Calculated properties

Within ωB97M-V//r2SCAN+rVV10, the reaction OH* + AcOH → OAc* + H2O (AcOH = acetic acid) on methylated amorphous SiO2 with 2.8 × 10¹⁴ Si-CH3/cm² and 1.4 × 10¹⁴ OH/cm² (SiOCH model) (lateral cell area: 1.45 nm²) (remark: not checked against measurements; one patch of a glass that a learned potential made; the slab may have a lower form) is found to have a final-state energy with products adsorbed, relative to reactants at infinite separation of -0.33 eV, a reaction energy between isolated reactants and isolated products of 0.04 eV and an energy cost of desorbing the volatile by-product of 0.37 eV.
Within r2SCAN+rVV10, Mo-for-Zr substitution in a freestanding 1T-phase ZrSe2 monolayer (remark: such values missed their lab check) is found to have an ε(+2/+1) − Ev of -0.44 eV, an Ec − ε(+2/+1) of 1.28 eV, an absolute (+2/+1) transition level (vacuum level = 0) of -6.43 eV, an ε(0/-1) − Ev of 0.19 eV, an Ec − ε(0/-1) of 0.65 eV and an absolute (0/-1) transition level (vacuum level = 0) of -5.80 eV.